Computed values

We ran HSE06 hybrid DFT on Y6Ga2SeS11 (Cm) and found that its ⟨d_NN⟩ for S is 2.426 Å and its ⟨d_NN⟩ for Se is 2.371 Å.

We ran vdW-DF2 on the (1 0 0) facet of NaLiTe (Pnma) (11.4 Å thick film) and found that its theoretical smallest valence-to-conduction band gap at the same k-point is 1.600 eV.

We ran HSE06 hybrid DFT on a neutral vacant Ta site (Va_Ta) (next to 1 Ni and 3 Ru) in Ta2RuNiSi2 (R3m) (24-atom supercell, referenced to the pure elements) (remark: doubtful: it includes the strain energy of another functional's geometry) and found that its defect formation enthalpy ΔH_f is 3.54 eV.

We ran HSE06 hybrid DFT on the (1 1 0) facet of MgHgS2 (Pmc21) (10.6 Å thick film) and found that its theoretical smallest valence-to-conduction band gap at the same k-point is 2.634 eV.

When TaNb2Mo7W (Cm) is calculated with r2SCAN meta-GGA, the cell volume per atom is 16.2 A^3/atom.

When an isolated sheet of Bi2Sb4S4Te5 (Cm) (number of layers: 1) is calculated with HSE06+D3(BJ), the theoretical band-gap energy is 0.95 eV.

We ran DFT (PBEsol) on the (1 0 0) facet of Rb2CuAuCl2Br4 (I4/mmm) (11.1 Å thick film) and found that its E_vac − E_VBM is 5.86 eV.

When neutral Si on the Ge site (Si_Ge) (site 2 of 2) in SnSi4C3Ge2 (P3m1) (30-atom supercell, referenced to the pure elements) is calculated with SCAN (remark: doubtful: it includes the strain energy of another functional's geometry), the defect formation enthalpy ΔH_f is -0.33 eV.

When Nb5Si3 (P63/mcm) is calculated with PBEsol+DMFT, the maximum dynamically screened moment of a d shell in the paramagnetic state is 0.146 Bohr magnetons and the max. d-shell μ_inst is 1.744 Bohr magnetons.

We ran rev-vdW-DF2 on the (0 0 1) facet of Nb5GaSn2 (C2/c) (11.5 Å thick film) and found that its DOS near E_F (about ±0.2 eV) is 0.749 states/eV per atom.

We ran EAM (force field) on FeNi4 (I4/m) and found that its bulk modulus B is 164 GPa.

We ran HSE12s on Ta substituting for W (Ta_W) (5-fold site) in α-La2W2O9 (site fraction 1/4) (remark: doubtful) and found that its theoretical largest eigenvalue gap in the neighborhood of the Fermi level is 2.768 eV.

We ran HSE06 hybrid DFT on a neutral Al vacancy (next to 8 Al, 3 Ti and 1 W) in TiNbWAl9 (Cm) (36-atom cell, from the pure elements) (remark: doubtful: it includes the strain energy of another functional's geometry) and found that its defect formation enthalpy ΔH_f is 2.45 eV.

We ran r2SCAN+rVV10 on Ti3In (Pmmn) and found that its DOS near E_F (about ±0.2 eV) is 0.800 states/eV per atom.

When a neutral Bi self-interstitial (Bi_i) in HfPd9Bi2 (P4/mmm) (cell size N_atoms = 24) is calculated with r2SCAN meta-GGA, the DOS near E_F (about ±0.4 eV) is 0.331 states/eV per atom.

We ran HISS on the (1 0 0) facet of MgScZr (P4/nmm) (8.0 Å thick film) (remark: doubtful: it includes the strain energy of another functional's geometry) and found that its surface energy is 1.42 J/m2.